First-principles data

* β-Si3N4(0001) with 6.0 NH2 and 6.0 NH per nm², F atom (in F2Si; bonded to Si; one of 2 alike) of reacted SiF2 (turned into F2H2NSi (with NH2 from the slab, on Si)), coverage 0.67 per nm²: r²SCAN+rVV10 (remark: other products may be lower) F-Si bond distance 1.62 Å, height above the topmost non-hydrogen atom of the adsorbate-free surface 1.7 Å
* pristine p(2×2)-reconstructed Si(100) with buckled dimers, F atom (bonded to Si of the surface) of reacted SiMe3F (split into C3H9Si (on Si) and F (on Si)), adsorbed at an areal density of 0.85/nm²: r²SCAN+rVV10 (remark: other products may be lower) d(F–Si_surf) 1.62 Å, height above the topmost non-hydrogen atom of the adsorbate-free surface 1.2 Å
* bare RuAl(110), F atom (in C2H6FSi; bonded to Si, and to Ru of the surface) of reacted SiMe3F (split into C2H6FSi (on Ru) and CH3 (on Ru)), coverage 1.00 per nm²: r²SCAN+rVV10 (remark: other products may be lower) F-Si bond distance 1.69 Å, d(F–Ru_surf) 2.26 Å, height above the topmost non-hydrogen atom of the adsorbate-free surface 2.3 Å
* low quartz (SiO2), F_O-Mg_Si associate, C1-symmetric defect with net charge -1: DFT-r2SCAN fluorine–silicon bond distance in the defect center 1.610 Å, total magnetic moment (spin contribution) 0 μ_B
* clean (010) face of orthorhombic NiSi (Pnma, shortest axis b), F atom (bonded to Si of the surface; one of 3 alike) of reacted SF6 (split into F3S (on Ni) and 3 × F (on Si)), adsorbed at an areal density of 0.89/nm²: r²SCAN+rVV10 (remark: the thin slab distorts; the surface is metastable, as it has a lower form; other products may be lower) d(F–Si_surf) 1.61 Å, height above the topmost non-hydrogen atom of the adsorbate-free surface 1.6 Å
* hydroxylated monoclinic HfO2(-111), with 2.3 terminal OH and 2.3 bridging OH per nm², F atom (bonded to Si; one of 2 alike) of intact adsorbed SiF4, coverage 0.76 per nm²: r²SCAN+rVV10 F-Si bond distance 1.62 Å, height above the topmost non-hydrogen atom of the adsorbate-free surface 2.1 Å
* 4H-SiC [P6_3mc], F_C-Vac_Si associate, 4H host, C1-symmetric defect of net charge -3: HSE06 at r²SCAN's lattice fluorine–silicon bond distance in the defect center 1.616 Å
* hafnon (HfSiO4), F_O-Vac_O associate, C1-symmetric defect with net charge +1: DFT-r2SCAN fluorine–silicon bond distance in the defect center 1.792 Å, total magnetic moment (spin contribution) 0 μ_B
* bare NiAl (110) substrate, F atom (bonded to Si; one of 2 alike) of intact adsorbed SiF2, adsorbed at an areal density of 1.08/nm²: r²SCAN+rVV10 F-Si bond distance 1.60 Å, height above the topmost non-hydrogen atom of the adsorbate-free surface 2.7 Å